non-crystalline Ga-Zn oxide of metal composition Ga:Zn = 2:1, O atom (bonded to 3 Ga and 1 Zn; to 2 Ga and 1 Zn without the defect; 3.95 Å from the defect) at an O vacancy (charge +2; the missing O was bonded to 2 Ga and 1 Zn; nearest metals Ga at 2.0 Å, Ga at 2.3 Å, Zn at 2.5 Å, Ga at 3.1 Å and Ga at 3.4 Å) by LAK on r²SCAN geometries (remark: such values missed their lab check; a learned potential made the glass; includes a lasting rearrangement of the glass; the sign means little, as η is near 1) -> nuclear quadrupole coupling constant C_Q of ¹⁷O -3.09 MHz
clean monoclinic HfO<sub>2</sub>(001) surface, O atom (bonded to 2 O) of intact adsorbed O3, adsorbed at a surface density of 0.95 × 10¹⁴ per cm² by r²SCAN ΔSCF on r²SCAN+rVV10 geometries (remark: its lab check passed, but had no case like this; the surface is metastable, as it has a lower form; at best metastable, as a reacted form is lower; a bond of the surface opens) -> initial-state contribution to the O 1s core-level shift relative to the substrate peak 4.16 eV
non-crystalline Ga-Zn oxide of metal composition Ga:Zn = 1:1, O atom (bonded to 3 Ga at 1.88 to 1.90 Å), quenched, defect-free, sample ID 3 by DFT-r2SCAN (remark: such values missed their lab check; a learned potential made the glass) -> nuclear quadrupole coupling constant C_Q of ¹⁷O 5.30 MHz, electric field gradient asymmetry parameter 0.24
3C-GaP, vacant P site neighboring N replacing P, charge 0, spin 1/2, about C1 symmetry, nucleus: Ga with 1 N at 2.06 Å and 2 P at 2.44 to 2.45 Å, with the most spin by r²SCAN on HSE06 geometries (remark: this charge is never the stable one; the isotropic part lacks core polarization; in a test radical the isotropic part was over 25% off the all-electron value) -> A<sub>iso</sub>(⁶⁹Ga) 2236 MHz, dipolar hyperfine coupling T(⁶⁹Ga) (A∥ = A<sub>iso</sub> + 2T) 69.3 MHz
tetragonal (P42/nmc) HfO2 with Ti on 12.5% of the cation sites, clamped to the polar phase's (111) plane at 0% biaxial strain, in its own lowest orientation, one quasi-random Hf28Ti4O64 cell by DFT-r2SCAN (remark: the same calculation in r2SCAN+rVV10 missed its lab check; the tetragonal cell is distorted, and is tetragonal only on average) -> energy difference from the polar Pca2_1 film, E − E<sub>film</sub>(Pca2_1) 25.7 meV per formula unit
rutile TiO2 (P42/mnm), Co on Ti's site, charge +1, spin 1, about C1 symmetry, nucleus: O with 3 Ti at 1.90 to 2.02 Å, 2.83 Å from the atom with the most spin by PBEsol on HSE06 geometries (remark: this charge is never the stable one) -> isotropic hyperfine parameter a for ¹⁷O -0.67 MHz, ¹⁷O anisotropic hfi parameter (A∥ − a)/2 -1.34 MHz, net unpaired spin inside the atomic Voronoi polyhedron 0.015 electrons
interstitial O near the interface of amorphous Al2O3 on amorphous InGaZnO4, 6.0 Å into the amorphous InGaZnO4 from interface 2, bonded to 2 O at charge +2, bonded to 1 Ga + 3 In + 1 Zn at charge -2 by DFT-HSE06 (remark: one site in one model; a metastable level; the glass itself may hold the carrier; the defect moves or rebonds away from this site; this method missed its lab check) -> thermodynamic transition level ε(0/-1) relative to the valence band maximum of amorphous InGaZnO<sub>4</sub> 2.28 eV, CTL (0/-1) depth below the a-InGaZnO<sub>4</sub> CBM 0.34 eV, thermodynamic transition level ε(0/-1) relative to the valence band maximum of amorphous Al<sub>2</sub>O<sub>3</sub> 2.21 eV, CTL (0/-1) depth below the a-Al<sub>2</sub>O<sub>3</sub> CBM 3.22 eV
alpha-quartz SiO<sub>2</sub> (P3<sub>2</sub>21, trigonal), interstitial Na neighboring Al replacing Si, q = 0 by DFT-r2SCAN -> O Bader charge (one atom, 1.4 Å from the defect center) -1.63 e, O Bader charge (one atom, 1.5 Å from the defect center) -1.64 e, O Bader charge (one atom, 2.6 Å from the defect center) -1.62 e, Si Bader charge (one atom, 2.7 Å from the defect center) 3.25 e, Si Bader charge (one atom, 2.8 Å from the defect center) 3.25 e, O Bader charge (one atom, 2.9 Å from the defect center) -1.63 e
α-PbO2-type TiO2 with 3 Sb for Ti and 1 Li for Ti in 16 formula units, lowest arrangement found, stress-free by DFT-PBEsol (remark: the same calculation in r2SCAN+rVV10 missed its lab check; the rutile cell can't hold a distortion that may lower it; these methods wrongly put other TiO2 phases below rutile; the α-PbO2-type cell's phonons weren't tested) -> total energy with respect to the rutile phase 5.1 meV per formula unit
β-SiC, vacant Si site neighboring a C antisite on the Si site, 3C polytype, charge -1, spin 3/2, about Cs symmetry, nucleus: C with 1 C at 1.67 Å and 3 Si at 1.91 to 1.93 Å, 2.55 Å from the atom with the most spin by DFT-HSE06 -> ¹³C hyperfine tensor eigenvalue with the smallest absolute value 14.2 MHz, principal ¹³C hyperfine coupling constant of intermediate magnitude 14.2 MHz, ¹³C hyperfine tensor eigenvalue with the largest absolute value 19.0 MHz, part of the ¹³C hyperfine constant a<sub>iso</sub> due to core-electron spin polarization -1.29 MHz
the gas-phase dissociative electron attachment e⁻ + RuH(iPr-amd)(CO)2 → RuH(CO)2⁻ + iPr-amd, iPr-amd: N,N'-diisopropylacetamidinato by ωB97M-V//ωB97X-D3(BJ) (remark: not checked against measurements) -> 0 K thermochemical threshold energy 2.62 eV
non-crystalline In-Ga oxide of metal composition In:Ga = 2:1, In atom (neighbours O at 2.08, 2.18, 2.19, 2.21 and 2.27 Å; H at 1.91 Å; nearest metal Ga at 3.11 Å; 1.91 Å from the defect) at an O vacancy holding two H (charge 0; as two H on metals; the missing O was bonded to 4 In; nearest metals In at 2.2 Å, In at 2.2 Å, In at 2.3 Å, In at 2.4 Å and Ga at 3.7 Å) by LAK on r²SCAN geometries (remark: such values missed their lab check, which had only other elements; a learned potential made the glass) -> ¹¹⁵In quadrupolar coupling constant C_Q 142 MHz, electric field gradient asymmetry parameter 0.15